With DFT (r2SCAN), we obtain for NaBa3RuO6 in R-3c a me* of 13.00 m_0.
Calculations on LaCu4In in F-43m with DFT (r2SCAN) yield a me* of 0.71 m_0.
Calculations on Al5As3S3 in Pmm2 with DFT (r2SCAN) yield a me* of 0.39 m_0.
Calculations on NaAgCaCl4 in Imma with r²SCAN+rVV10 yield a me* of 0.44 m_0.
Calculations on Ac2InSbO7 in Imma with DFT (r2SCAN) yield a me* of 0.33 m_0.
With r²SCAN+rVV10, we obtain for MnTe in P21/m a me* of 2.10 m_0.
Calculations on CaMg2ZnF8 in Cmmm with DFT (r2SCAN) yield a me* of 0.57 m_0.
Calculations on orthorhombic Cu8SiS6 with DFT (r2SCAN) yield a me* of 0.30 m_0.
Calculations on HgCdS2 in R3m with r²SCAN+rVV10 yield a me* of 0.08 m_0.
Calculations on BeRe2O8 in P-3m1 with r²SCAN+rVV10 yield a me* of 4.10 m_0.
With r²SCAN+U, we obtain for SnMo5O8 in P21/c a me* of 6.50 m_0.
Calculations on Na3Ba2USe6 in C2/m with r²SCAN+rVV10 yield a me* of 9.10 m_0.
With r²SCAN+rVV10, we obtain for C3H10Cl5Hg2N in P-1 a me* of 0.90 m_0.
With r²SCAN+rVV10, we obtain for Na3Tl3MgCl8 in R-3m a me* of 0.64 m_0.
Calculations on KNaPtF6 in P312 with DFT (r2SCAN) yield a me* of 13.00 m_0.
With r²SCAN+rVV10, we obtain for C8H6N6O5 in P-1 a me* of 5.30 m_0.
Calculations on Ca9Y3Co4O24 in P1 with r²SCAN+U yield a me* of 37.00 m_0.
Calculations on Cs2K3IrO6 in C2/m with DFT (r2SCAN) yield a me* of 16.00 m_0.
With DFT (r2SCAN), we obtain for Li3Ce2TiSe6 in C2/m a me* of 4.20 m_0.
Calculations on Fr2PuO2Cl4 in C2/m with r²SCAN+rVV10 yield a me* of 18.00 m_0.
With DFT (r2SCAN), we obtain for AcMg2NbN4 in Pmn21 a me* of 0.58 m_0.
With r²SCAN+rVV10, we obtain for Tl2BrF3 in C2/m a me* of 0.65 m_0.
Calculations on FrMo3O8 in P-3m1 with r²SCAN+U yield a me* of 2.60 m_0.
Calculations on LaCeGeI2 in P3m1 with r²SCAN+rVV10 yield a me* of 0.45 m_0.
Calculations on Bi4GeS7 in Cm with HSE06+SOC yield a me* of 0.25 m_0.
With r²SCAN+U, we obtain for KTP-type KCr(PO4)F a me* of 5.30 m_0.
With r²SCAN+rVV10, we obtain for K3Sc2AlSe6 in C2/m a me* of 0.71 m_0.
Calculations on Zn2RhF8 in C2/m with DFT (r2SCAN) yield a me* of 22.00 m_0.
Calculations on Rb3NaAu2Bi2 in Pm with r²SCAN+rVV10 yield a me* of 0.31 m_0.
Calculations on Ag4PbCl6 in Cm with r²SCAN+rVV10 yield a me* of 0.41 m_0.
With DFT (r2SCAN), we obtain for BiZrTaO6 in P-31c a me* of 0.85 m_0.
Calculations on SrCuSbOSe2 in P21/m with DFT (r2SCAN) yield a me* of 0.42 m_0.